PbSiGe2 (space group P-4m2), -1.2% axial strain in the [100] direction
functional: LDA
mean atomic volume: 24 A^3/atom

ordered BaZr0.5Ti0.5O3 (space group Amm2), (100) in-plane biaxial strain of +2%
functional: rigid-ion Morse (force field)
remark: doubtful
elastic strain energy: 10.65 meV per atom
mean in-plane stress σ_∥ (positive = tensile): 5.884 GPa

rutile GeO2, shear strain of +2.25% between the [100] and [001] directions
functional: GW (G0W0 from PBE)
theoretical smallest valence-to-conduction band gap at the same k-point: 3.050 eV
measured: unstrained GeO2 (rutile, P42/mnm): band gap 4.68 eV

ordered WS0.5Se1.5 (space group C2/m), (100) in-plane biaxial strain of +1%
functional: PBE+D3(BJ)
theoretical E_g: 0.8 eV

TiPtSi4 (space group Amm2)
functional: LDA
mean density of states in a window of roughly ±0.2 eV centred on E_F: 0.519 states/eV per atom

ordered Si0.1Ge0.9 (space group Imm2)
functional: LDA
mean atomic volume: 22 A^3/atom

AgCo3 (space group Pmmm)
functional: GGA-PBE
total magnetic moment per atom: 1.3 Bohr magnetons per atom

Sc2PbSnO6 (space group R-3)
functional: HSEsol
theoretical smallest valence-to-conduction band gap at the same k-point: 4.543 eV

Ni3Sn2Sb2 (space group Cm), (001) biaxial strain, ε_∥ = -2.4%, ε_⊥ = 0
functional: GGA-PBEsol
mean density of states in a window of roughly ±0.2 eV centred on E_F: 0.382 states/eV per atom
elastic strain energy: 18.22 meV per atom
mean in-plane stress σ_∥ (positive = tensile): -7.181 GPa

Al6Sb5As (space group Pm)
functional: GGA-PBEsol
density: 4.150 g/cm³
average nearest-neighbor distance: 2.600 angstrom
a: 7.452 angstrom
unit-cell edge length b: 4.309 angstrom
cell length c: 10.54 angstrom
conventional unit-cell parameter β: 90.06 deg

CsCl-type CsBr (space group Pm-3m), at p = 4 GPa
functional: PBEsol+D3
harmonic average of the effective mass of holes over crystal directions: 0.794 m0

IrRhCo2 (space group Cm)
functional: optB88-vdW
mean density of states in a window of roughly ±0.2 eV centred on E_F: 1.460 states/eV per atom
mean carrier speed at the Fermi energy: 3.110 10⁵ m/s
spin polarisation near the Fermi level: -4.07 %
largest local magnetic moment (spin contribution): 1.050 μB

LiNbO3-type MnTiO3, (0001) in-plane biaxial strain of -0.75%
functional: r²SCAN
total magnetic moment per atom: 0.0 Bohr magnetons per atom

BAs, two-dimensional structure
functional: GGA-PBE
electron affinity χ: 4.2 eV

VS2, two-dimensional structure, biaxially strained in plane by -1.2%
functional: PW91
remark: doubtful
total magnetic moment per atom: 0.0 Bohr magnetons per atom

cubic CaF2, +1% axial strain in the [001] direction
functional: r²SCAN+D3(BJ)
elastic strain energy: 0.597 meV per atom
uniaxial stress (tension positive): 1.506 GPa